Calculated properties

formula  space group  theory  shortest W–X distance (X any atom) [Å]
WMoO6  C2/m  r2SCAN  1.906